Simulation summary

formula	symmetry	theory	result
YCo3(110) slab	Cmcm, #63	r2SCAN	surface formation energy 1.60 J m⁻²
TiCoSi	Pnma, #62	r2SCAN	magnetic moment per atom 0.28 μ_B/atom